DFT results

crystal, space group, functional, longitudinal sound velocity vl (polycrystalline) [km/s], transverse wave speed cT in a polycrystalline solid [km/s], Debye temperature ΘD from the average sound velocity [K]
ZnCuIr₄Sn₄, No. 12, GGA-PBEsol, 4.284, 2.051, 263.4
Zr₃ZnC, No. 221, PET-MAD-S 1.6 (machine-learned potential), 6.406, 3.759, 470.8
GdGaO₃, No. 161, GGA-PBEsol, 5.445, 2.975, 441.2
Ti₇In, No. 225, GGA-PBEsol, 5.739, 2.934, 379.8
K₄H₄TeS₃, No. 1, GGA-PBEsol, 3.373, 1.815, 214.1
BaSr2Mg6N6, P-31m, GGA-PBEsol, 6.812, 4.122, 553.5
Na2LaBiSe2S2, P2/m, GGA-PBEsol, 3.725, 2.134, 239.3
AuSnSb, No. 198, HSE, 3.368, 1.565, 180.3
Hf₃TiZr₄N₂, No. 69, GGA-PBEsol, 5.262, 2.931, 374.4
Be₃RuTi₄, No. 229, GGA-PBEsol, 7.228, 4.066, 572.8
WMnCrAl, F-43m, MACE-MPA-0 (machine-learned potential), 5.777, 3.057, 430.3
Ta₂NbMn₃Co₃Ga₃, No. 44, GGA-PBEsol, 5.909, 3.220, 458.9
YbPdAg₄, No. 216, GGA-PBEsol, 3.801, 1.907, 241.2
Al₃AsSb₂, No. 25, GGA-PBEsol, 4.967, 2.786, 307.9
YAlF₆, No. 225, PET-MAD-S 1.6+D3(BJ) (machine-learned potential), 7.146, 3.775, 501.5
Mg₂Si₂AsP₃, No. 5, r²SCAN, 6.884, 3.728, 446.2
CdYAuGa, F-43m, GGA-PBEsol, 3.551, 1.606, 198.9
NaYRuH6, F-43m, MACE-MPA-0 (machine-learned potential), 5.959, 3.486, 541.6
SiC₃N₄, No. 6, GGA-PBEsol, 12.49, 7.664, 1291
IrRh₅Si₄, No. 12, GGA-PBEsol, 6.110, 3.190, 443.7
Cu₆InSn, No. 225, PET-OMat-S (machine-learned potential), 4.072, 1.884, 259.6
Pb₄O₂F₂IBr, No. 35, HSEsol, 2.752, 1.498, 176.9
Nb4Co3Ir, I4/mmm, HSE, 5.539, 2.524, 349.3
Ba₂SrMg, No. 216, MACE-MPA-0 (machine-learned potential), 2.090, 0.972, 90.03